Calculated properties

GeSi5C6 (P-4m2)
functional: r²SCAN
elastic-constant Debye temperature T_D: 1081 K

Ba6Mo2N6O (R-3, No. 148)
functional: r²SCAN
elastic-constant Debye temperature T_D: 249.0 K

PtPd2Al (P4/mmm), on the lattice of PtPd2In
functional: PBEsol
elastic-constant Debye temperature T_D: 278.9 K

CsF3Zn (Pm-3m, No. 221)
functional: PBEsol
elastic-constant Debye temperature T_D: 337.9 K

HgRb2Se4Sn (I-42m, No. 121)
functional: PBEsol
elastic-constant Debye temperature T_D: 148.2 K

MoOs3 (Pmmn)
functional: PBEsol
elastic-constant Debye temperature T_D: 472.6 K

γ′-AlNi3 (Pm-3m, No. 221)
functional: r²SCAN
elastic-constant Debye temperature T_D: 538.5 K
experiment: Debye temperature 391 K (calorimetric, specific heat)

RhV (Pmma, No. 51)
functional: PBEsol
elastic-constant Debye temperature T_D: 445.7 K

Br2GeI2Rb2 (I4/mmm, No. 139)
functional: PBEsol
elastic-constant Debye temperature T_D: 129.4 K

Cu3Pb (R-3m, No. 166)
functional: EAM (force field)
elastic-constant Debye temperature T_D: 217.2 K

Au7PtTi (Imm2, No. 44)
functional: PBEsol
remark: doubtful: it relaxed to a cell whose proportions differ from the given one's by over 8%
elastic-constant Debye temperature T_D: 135.8 K

CdGeTe (P3m1, No. 156)
functional: rVV10
elastic-constant Debye temperature T_D: 167.7 K